Simulation summary

| crystal | space group | method | average volume per atom [Å³ per atom] |
|---|---|---|---|
| Zn2PuLaSb2O2 | P4mm | r2SCAN meta-GGA | 21 |
| VCrMg14O16 | P4/mmm | r2SCAN+U | 9 |